{"compound": "a free-standing (101) film of 5 cation layers cut from tetragonal (P42/nmc) ZrO2", "system": "indexed on a 3.6 × 3.6 × 5.2 Å cell, with 3 H2O taken up on each face per 45 Å² cell", "method": "LDA on r2SCAN+rVV10 geometries", "remark": "not checked against measurements; sensitive to the arrangement of H", "magnitude of the vacuum-level step across the film [eV]": 0.00}
{"compound": "isolated slab with 6 metal-atom layers built from bulk ferroelectric Pca21 Hf0.5Zr0.5O2 in the (010) orientation", "system": "polar axis c, Hf and Zr in alternate planes, with 1 HCl taken up on each face per 27 Å² cell", "method": "PBEsol on r2SCAN+rVV10 geometries", "remark": "not checked against measurements; sensitive to the arrangement of H", "magnitude of the vacuum-level step across the film [eV]": 0.00}
{"compound": "free-standing α-Al2O3(10-10) thin film (corundum, R-3c, 12 cation layers)", "system": "indexed on a 4.8 × 4.8 × 13.0 Å cell, with 3 HF taken up on each face per 62 Å² cell", "method": "PBEsol on r2SCAN+rVV10 geometries", "remark": "not checked against measurements; sensitive to the arrangement of H", "magnitude of the vacuum-level step across the film [eV]": 0.00}
{"compound": "vacuum-separated HfO2 (111) slab containing 5 cation layers and constructed from the monoclinic structure (space group P21/c)", "system": "with 4 H2O taken up on each face per 49 Å² cell", "method": "LDA on r2SCAN+rVV10 geometries", "remark": "not checked against measurements; sensitive to the arrangement of H", "magnitude of the vacuum-level step across the film [eV]": 0.00}
{"compound": "freestanding anatase (I41/amd) TiO2 (112) slab with 6 cation layers", "system": "with 2 H2O taken up on each face per 29 Å² cell", "method": "r2SCAN+rVV10", "remark": "not checked against measurements; sensitive to the arrangement of H", "magnitude of the vacuum-level step across the film [eV]": 0.01, "change in ionization potential relative to the bare film (from the bulk VBM, averaged over both surfaces) [eV]": -1.58}